Simulation summary

formula; symmetry; case; method; remark; result
amorphous indium gallium zinc oxide with an atomic ratio of In:Ga:Zn = 2:1:1; -; O atom (bonded to 2 In and 2 Ga at 1.88 to 2.41 Å), quenched sample no. 3, free of defects; r²SCAN with semicore states; "such values missed their lab check; a learned potential made the glass"; quadrupole coupling C_Q of ¹⁷O -3.75 MHz
ScF3(100) at its fivefold site; -; reaction Sc(NH3)* + NH3(g) → Sc(NH3)2* at a top Sc atom (originally bonded to 5 F), 1.62 nm² cell; r²SCAN+rVV10; "not checked against measurements; a state may be metastable"; reaction energy of the ligand's uptake -0.63 eV
HexSH adsorbed on W(110), with half a layer of O in threefold hollows (2×1); -; associative (non-dissociative) adsorption at 0.88 nm⁻²; r²SCAN+rVV10; "not checked against measurements; at best metastable, as a reacted form is lower in r2SCAN+rVV10"; adsorption energy (negative if bound) -1.65 eV
tetragonal Sr:ZrO2 (space group P42/nmc) with 6.25% Sr on the cation sublattice, 3.12% compensating vacancies on the O sublattice and sequential dopant filling of adjacent cation layers perpendicular to the polar phase's c axis; -; relaxed lattice, Zr30Sr2O62 simulation cell; r2SCAN meta-GGA; "the same calculation in r2SCAN+rVV10 missed its lab check; the tetragonal cell is distorted, and is tetragonal only on average"; energy relative to the polar Pca21 phase -15.5 meV per formula unit
wurtzite aluminum nitride; P63mc, #186; N–N defect pair (N_i–N_i), charge 0, atom: Al with 6 N at 1.86 to 2.31 Å, 1.9 Å from the defect; PBEsol ΔSCF on r²SCAN geometries; such values missed their lab check, which had only other elements; core-level Al 2p binding-energy shift (relative to the perfect crystal) 0.14 eV
diamond cubic silicon; Fd-3m, #227; O–N defect pair (O_i–N_i), charge 0, spin 1/2, about Cs symmetry, nucleus: Si with 4 Si at 2.34 to 2.36 Å, 3.78 Å from the atom with the most spin, mean of 2 alike; DD-PBE0 on HSE06 geometries; "this charge is never the stable one; the isotropic part lacks core polarization"; "isotropic ²⁹Si hyperfine coupling a -23.1 MHz; axial ²⁹Si hyperfine coupling b (A∥ = a + 2b) -3.47 MHz"
isolated neutral Sc–Sb atom pair; -; lowest electronic state found, relative to the separated-atom limit; scalar-relativistic CCSD(T); not checked against measurements; "interaction energy (0.6 Å apart) 1042.6 eV; interaction energy (0.7 Å apart) 611.0 eV; interaction energy (0.8 Å apart) 382.1 eV; interaction energy (0.9 Å apart) 251.3 eV; interaction energy (1 Å apart) 170.0 eV; interaction energy (1.1 Å apart) 115.9 eV"
gaseous MoF2Cl4⁺; -; doublet, cation of: tetrachlorodifluoromolybdenum; ωB97X-D3(BJ); -; "largest Cl-Mo-F angle 93 degrees; F-Mo-F angle 171 degrees"
SiH2 on the bare ruthenium (0001) surface; -; associative (non-dissociative) adsorption at 0.99 nm⁻²; r²SCAN+rVV10; "partly dissociated, with a bond stretched by over 18%; at best metastable, as a reacted form is lower in r2SCAN+rVV10"; "shortest bond from adsorbate Si to surface Ru 2.36 Å; shortest bond from adsorbate H to surface Ru 1.69 Å; largest change in Si-H bond length on adsorption 0.283 Å"
reaction CO* → C* + O* on Si-terminated C54-TiSi2(111) precovered with 13.2 Si per nm²; -; 1.36 nm² of surface per periodic cell; r²SCAN+rVV10//rev-vdW-DF2; "not checked against measurements; the surface itself rearranges; the search may have missed a lower arrangement of the layer"; reaction energy (each species adsorbed separately) -1.66 eV
non-crystalline SiC hydrogenated to 42 at.% H (cell formula Si40C44H60); -; one NO molecule, one cell's bottleneck, 9 Si/9 C ring, center 1.84 Å from nearest undisplaced glass atom, min. contact N–H 1.84 Å; transition-state theory on r²SCAN+rVV10; "not checked against measurements; the glass is a bond-switching model; the search can miss sites where the gas takes an electron or reacts; for the intact gas, which may also react with the glass; uncertain by an order of magnitude or more; a real film may be far more permeable"; "log10 of the permeability in mol/(m s Pa) (that cell's, dilute gas, 25 °C) -39.1; log10 of the permeability in mol/(m s Pa) (that cell's, dilute gas, 200 °C) -30.5; log10 of the permeability in mol/(m s Pa) (that cell's, dilute gas, 400 °C) -26.1"
an isolated pair of neutral H and Co atoms; -; lowest electronic state found, the interaction energy over the bare nuclei's repulsion; scalar-relativistic r²SCAN; not checked against measurements; "screening function (0.05 Å apart) 0.694; screening function (0.07 Å apart) 0.614; screening function (0.1 Å apart) 0.519; screening function (0.125 Å apart) 0.458; screening function (0.15 Å apart) 0.407; screening function (0.2 Å apart) 0.323"
Al3Zr4; P6/mmm, #191; single-crystalline, specularity parameter p = 0, average over crystal orientations; r²SCAN + a Boltzmann size-effect model; "not checked against measurements; its bulk resistivity comes from a calculation that missed its lab check"; "thin-film resistivity at 295 K (5 nm thick) 44.6 μΩ cm; thin-film resistivity at 295 K (10 nm thick) 34.6 μΩ cm; thin-film resistivity at 295 K (20 nm thick) 29.4 μΩ cm; thin-film resistivity at 295 K (50 nm thick) 26.5 μΩ cm"
hydroxylated α-cristobalite SiO2(101) with 4.9 single silanols per nm²; -; reaction O-H* + MoCl5 → O-MoCl4* + HCl (first ligand exchange), cell cross-section 1.63 nm² parallel to the surface; transition-state theory on rev-vdW-DF2//r²SCAN+rVV10; r2SCAN+rVV10 missed its lab check on barriers; "log10 of the rate constant of crossing the barrier in s⁻¹ (from the adsorbed state, 300 °C) 7.7; log10 of the rate constant of crossing the barrier in s⁻¹ (from the adsorbed state, 400 °C) 8.3"
IGZO; P2/m, #10; O–Al defect pair (O_i–Al_Zn), Ga and Zn ordered in rows, charge -1, C1 symmetry, local vibrational mode: the highest of 5 found about its light atoms; r2SCAN meta-GGA; "its lab check passed, but had no case like this; further local modes may be missing"; isotope shift of the harmonic wavenumber (¹⁸O in place of ¹⁶O at an O 1.78 Å from the defect's Al) -3.8 cm-1
CNH* dissociation into NH* and C* on Cu(111); -; -; RPBE//rev-vdW-DF2; not checked against measurements; reaction energy (each species adsorbed separately) 2.21 eV